beta-MgSO$_{4}$ / HSE06 / calculated min. direct gap: 7.98 eV
Ti$_{2}$Fe$_{2}$O$_{7}$ (#12) / r²SCAN+U / calculated min. direct gap: 2.70 eV
Al$_{2}$Hg$_{3}$Se$_{6}$ (#146) / HSE06 / calculated min. direct gap: 1.44 eV / bandgap calculated with spin–orbit coupling (SOC): 1.31 eV
Cd$_{2}$MgTe$_{3}$ (#9) / HSE06 / calculated min. direct gap: 2.08 eV / bandgap calculated with spin–orbit coupling (SOC): 1.79 eV
brownmillerite In$_{2}$Sr$_{2}$O$_{5}$ (#46) / HSE06 / calculated min. direct gap: 2.31 eV
monoclinic Ga$_{2}$O$_{3}$ / HSE06 / calculated min. direct gap: 4.20 eV; vs expt.: smallest direct gap = 4.9 eV (β, ARPES)
TiP2S6 (Fdd2) / HSE06 / calculated min. direct gap: 2.36 eV
SrBaNI (#166) / HSE06 / calculated min. direct gap: 2.36 eV / bandgap calculated with spin–orbit coupling (SOC): 2.35 eV
LaNiIrO6 (P312) / r²SCAN / calculated min. direct gap: 0.52 eV / bandgap calculated with spin–orbit coupling (SOC): 0.21 eV
B6P (R-3m) / HSE06 / calculated min. direct gap: 3.49 eV
Ba6ZrO8 (Fm-3m) / HSE06 / calculated min. direct gap: 4.00 eV
ErOI (P4/nmm) / HSE06 (remark: 4f levels left out) / calculated min. direct gap: 4.63 eV / bandgap calculated with spin–orbit coupling (SOC): 4.09 eV
CaSnO3 (Pnma) / HSE06 / calculated min. direct gap: 4.28 eV
Sr8Y4CuW3O24 (P-1) / r²SCAN+U+rVV10 / calculated min. direct gap: 1.72 eV
stibioclaudetite (SbAsO$_{3}$) / HSE06 / calculated min. direct gap: 4.59 eV
P$_{4}$S$_{6}$ (#11) / r²SCAN+D4 / calculated min. direct gap: 2.43 eV
Fe$_{2}$Li$_{2}$Si$_{3}$O$_{10}$ (#1) / r²SCAN+U / calculated min. direct gap: 2.89 eV
CeSr$_{2}$O$_{4}$ (#55) / r²SCAN+U / calculated min. direct gap: 2.65 eV
Mn2FeTaO6 (Pc) / r²SCAN / calculated min. direct gap: 0.83 eV
Li2HgGeSe4 (I-42m) / HSE06 / calculated min. direct gap: 1.89 eV; vs expt.: Li2HgGeSe4 (orthorhombic, Pmn21): band gap = 2.27 eV
C$_{6}$H$_{5}$N$_{3}$ (#11) / HSE06 / calculated min. direct gap: 3.92 eV
BaLu2O4 (Pnma) / HSE06 / calculated min. direct gap: 4.69 eV
V25O32 (C2) / HSE06 / calculated min. direct gap: 0.93 eV
SnAlO$_{3}$ (#162) / HSE06 / calculated min. direct gap: 3.47 eV
Cs$_{2}$O$_{2}$ (#71) / HSE06 / calculated min. direct gap: 3.20 eV
ZrSe$_{2}$S (#11) / HSE06 / calculated min. direct gap: 1.39 eV / bandgap calculated with spin–orbit coupling (SOC): 1.24 eV
ordered Sb$_{2}$Se$_{0.75}$S$_{2.25}$ (#2) / HSE06 / calculated min. direct gap: 1.81 eV
AgCdAlTe3 (C2221) / HSE06 / calculated min. direct gap: 1.87 eV / bandgap calculated with spin–orbit coupling (SOC): 1.64 eV
BaSrFe4O7 (Cc) / r²SCAN+U / calculated min. direct gap: 1.73 eV
MoCs$_{2}$Cl$_{6}$ (#139) / r²SCAN / calculated min. direct gap: 0.35 eV
InNaK$_{2}$As$_{2}$ (#72) / HSE06 / calculated min. direct gap: 1.42 eV
VCs$_{2}$F$_{5}$ (#123) / r²SCANh / calculated min. direct gap: 2.86 eV / mass per unit volume: 3.94 g cm⁻³ / energy relative to competing phases: -26 meV/atom